{"formula": "HfHCl", "sg": "R-3m, #166", "xc": "r2SCAN+rVV10", "Q_LSP (−ε′/ε″) at 633 nm": 0.00, "R(633 nm) [%]": 43, "T_vis (daylight, 10 nm thick film) [%]": 47, "difference in reflectivity between polarization directions at a wavelength of 633 nm [points]": 30}
{"formula": "Bi3TeS2", "sg": "P-3m1, #164", "xc": "r2SCAN+rVV10", "Q_LSP (−ε′/ε″) at 633 nm": 0.00, "R(633 nm) [%]": 48}
{"formula": "Y4C7", "sg": "P21/c", "xc": "r²SCAN", "Q_LSP (−ε′/ε″) at 633 nm": 0.00, "R(633 nm) [%]": 37, "T_vis (daylight, 10 nm thick film) [%]": 37, "difference in reflectivity between polarization directions at a wavelength of 633 nm [points]": 15, "redness minus yellowness (a* − b*)": -4}
{"formula": "hessite (Ag2Te)", "xc": "r²SCAN", "Q_LSP (−ε′/ε″) at 633 nm": 0.00, "R(633 nm) [%]": 42, "T_vis (daylight, 10 nm thick film) [%]": 29, "difference in reflectivity between polarization directions at a wavelength of 633 nm [points]": 3, "average interband ε2 from 800 to 2500 nm": 4.5, "volume-normalized absorption cross-section of a small spherical particle in water, averaged over λ = 700–1350 nm [μm² per μm³]": 1.8}
{"formula": "Th2FeSi3", "sg": "P6/mmm, #191", "xc": "r²SCAN", "Q_LSP (−ε′/ε″) at 633 nm": 0.00, "R(633 nm) [%]": 55, "median-to-maximum ratio of the plasma frequencies along the three principal axes": 0.96}
{"formula": "ThSbTe", "sg": "Immm, #71", "xc": "r²SCAN", "Q_LSP (−ε′/ε″) at 633 nm": 0.00, "R(633 nm) [%]": 32, "T_vis (daylight, 10 nm thick film) [%]": 40}
{"formula": "half-Heusler LuPdBi", "sg": "F-43m, #216", "xc": "r²SCAN", "Q_LSP (−ε′/ε″) at 633 nm": 0.00, "R(633 nm) [%]": 44, "T_vis (daylight, 10 nm thick film) [%]": 25, "difference in reflectivity between polarization directions at a wavelength of 633 nm [points]": 0, "average interband ε2 from 800 to 2500 nm": 9.9, "volume-normalized absorption cross-section of a small spherical particle in water, averaged over λ = 700–1350 nm [μm² per μm³]": 2.6}
{"formula": "ZrTe5", "sg": "Cmcm, #63", "xc": "r2SCAN+rVV10", "Q_LSP (−ε′/ε″) at 633 nm": 0.00, "R(633 nm) [%]": 47, "T_vis (daylight, 10 nm thick film) [%]": 47, "difference in reflectivity between polarization directions at a wavelength of 633 nm [points]": 27, "average interband ε2 from 800 to 2500 nm": 30.7, "volume-normalized absorption cross-section of a small spherical particle in water, averaged over λ = 700–1350 nm [μm² per μm³]": 3.6}
{"formula": "antiperovskite Y3InC", "xc": "r2SCAN+rVV10", "Q_LSP (−ε′/ε″) at 633 nm": 0.00, "R(633 nm) [%]": 45, "T_vis (daylight, 10 nm thick film) [%]": 28, "difference in reflectivity between polarization directions at a wavelength of 633 nm [points]": 0, "average interband ε2 from 800 to 2500 nm": 16.3, "volume-normalized absorption cross-section of a small spherical particle in water, averaged over λ = 700–1350 nm [μm² per μm³]": 4.5}